{"compound": "sapphire (alumina)", "system": "Mn at the Al position, charge +1, spin 3/2, about C3 symmetry, nucleus: Al with 6 O at 1.85 to 1.96 Å, 3.28 Å from the atom with the most spin, mean of 3 alike", "method": "hybrid DFT (HSE06)", "remark": "the sign means little, as η is near 1", "aluminum-27 nuclear quadrupole coupling eQV_zz/h [MHz]": -1.82, "η_EFG": 0.98}
{"compound": "wurtzite AlN", "space_group": "P63mc", "system": "Ge on Al's site next to Ti on Al's site, charge +1, spin 1/2, about Cs symmetry, nucleus: Al with 4 N at 1.87 to 1.90 Å, 2.97 Å from the atom with the most spin, mean of 2 alike", "method": "DD-PBE0 on HSE06 geometries", "aluminum-27 nuclear quadrupole coupling eQV_zz/h [MHz]": 3.46, "site spin magnetisation (Voronoi-cell integration) [electrons]": 0.003}
{"compound": "hafnon (hafnium silicate)", "system": "Al at the Si position neighboring the H interstitial, charge +1, spin 1/2, about C1 symmetry, nucleus: Al with 4 O at 1.68 to 1.81 Å, part of the defect, 1.81 Å from the atom with the most spin", "method": "r2SCAN on HSE06 geometries", "aluminum-27 nuclear quadrupole coupling eQV_zz/h [MHz]": -18.1, "site spin magnetisation (Voronoi-cell integration) [electrons]": -0.005}
{"compound": "monoclinic hafnium oxide", "space_group": "P2₁/c", "system": "Al at the Hf position neighboring Ta at the Hf position, charge -1, spin 1/2, about C1 symmetry, nucleus: Al with 6 O at 1.85 to 2.10 Å, part of the defect, 3.76 Å from the atom with the most spin", "method": "r2SCAN on HSE06 geometries", "aluminum-27 nuclear quadrupole coupling eQV_zz/h [MHz]": -2.73, "site spin magnetisation (Voronoi-cell integration) [electrons]": 0.001}
{"compound": "HZO (HfZrO₄)", "space_group": "Pc", "system": "Al at the Zr position neighboring La at the Zr position, polar orthorhombic phase, Hf and Zr in alternate (001) planes, charge -1, spin 1/2, about C1 symmetry, nucleus: Al with 4 O at 1.82 to 1.87 Å, part of the defect, 2.82 Å from the atom with the most spin", "method": "DD-PBE0 on HSE06 geometries", "remark": "this charge is never the stable one", "aluminum-27 nuclear quadrupole coupling eQV_zz/h [MHz]": -8.98, "site spin magnetisation (Voronoi-cell integration) [electrons]": -0.005}